r2SCAN ΔSCF on r2SCAN+rVV10 geometries gives a Hf atom (in Br3Hf; bonded to 3 Br, and to 3 O of the surface) of the adsorbed product of the step O-H* + HfBr4 → O-HfBr3* + HBr on hydroxylated monoclinic HfO$_2$ ($\bar{1}$11) facet with 2.3 terminal OH and 2.3 μ-OH groups per nm² (surface coverage 0.76 nm⁻²) (remark: its lab check passed, but had no case like this; the product may have lower forms; less sure for a transition metal in a compound) a Hf 4f7/2 binding energy shift relative to the substrate peak of 0.52 eV, an initial-state component of the Hf 4f7/2 binding energy shift with respect to the substrate line of 0.56 eV and a final-state (screening) contribution to the Hf 4f7/2 binding energy shift from the substrate line of -0.04 eV.